First-principles data

At the SCAN level, Ba2Bi in I4/mmm, No. 139 shows a density of electronic states g(E) within roughly 0.2 eV on either side of the Fermi level of 0.497 states/eV per atom.
According to LDA, NiFe2 in Fm-3m, No. 225 has a density of electronic states g(E) within roughly 0.2 eV on either side of the Fermi level of 1.193 states/eV per atom, a spin polarization P close to the Fermi level of -68.99 % and a max. atomic spin moment m_s of 2.631 Bohr magnetons.
At the PBE level, ZrWN2 in R-3m, No. 166 shows a density of electronic states g(E) within roughly 0.2 eV on either side of the Fermi level of 0.474 states/eV per atom and an average v_F of 6.053 10⁵ m/s.
According to PBE, ZrNiSi2 in Pmn21, No. 31 (biaxially strained by -0.5% in the (010) plane) has a density of electronic states g(E) within roughly 0.2 eV on either side of the Fermi level of 0.301 states/eV per atom, an energy difference ΔE with respect to the unstrained lattice of 0.497 meV/atom and a mean in-plane stress σ_∥ (positive = tensile) of -1.169 GPa.
According to PBE+D3(BJ), VOClBr in Imm2 has a density of electronic states g(E) within roughly 0.2 eV on either side of the Fermi level of 0.348 states/eV per atom, an average v_F of 1.382 10⁵ m/s, a spin polarization P close to the Fermi level of 99.96 % and a max. atomic spin moment m_s of 1.059 Bohr magnetons.
At the revPBE level, MnFeNi6 in Pmm2 shows a density of electronic states g(E) within roughly 0.2 eV on either side of the Fermi level of 0.962 states/eV per atom, a spin polarization P close to the Fermi level of -44.73 % and a max. atomic spin moment m_s of 2.994 Bohr magnetons.
According to AM05, TiVSi4 in F222 (+1% biaxial strain in the (100) plane) has a density of electronic states g(E) within roughly 0.2 eV on either side of the Fermi level of 0.351 states/eV per atom.
According to PBE, Pt7Sb in Fm-3m (remark: doubtful) has a density of electronic states g(E) within roughly 0.2 eV on either side of the Fermi level of 1.079 states/eV per atom.